Computed values

Task: estimate the transition-state theory on r2SCAN+rVV10 result for tetrakis(tert-butoxo)hafnium adsorbed on Cl-covered m-HfO₂(1̄11) (terminal: 2.3 nm⁻², bridging: 6.9 nm⁻²) (surface cell area 1.31 nm², p = 10 Pa) (remark: not checked against measurements; includes the strain of a crowded layer).
Answer: log10 of the equilibrium fractional coverage by the intact molecule at 250 °C, ignoring reactions -6.8